Calculated properties

Crystal, Case, Method, Remark, Hole conductivity effective mass (directional harmonic mean) [mₑ]
Zr2S3Se, "sheet, +0.8% biaxial strain in its plane", GFN1-xTB (tight binding), doubtful, 3.719